DFT results

We ran the Bethe-Salpeter equation (on r2SCAN's bands) on AgSc(SO₄)₂ in C2/m and found that its lowest singlet exciton binding energy from the Bethe–Salpeter equation is 1.500 eV and its ΔEST is 529.9 meV. When RbAuS in Cmcm is calculated with the Bethe-Salpeter equation (on r2SCAN's bands), the lowest singlet exciton binding energy from the Bethe–Salpeter equation is 0.490 eV, the E(first bright exciton) − E(S1) is 350 meV and the ΔEST is 26.0 meV.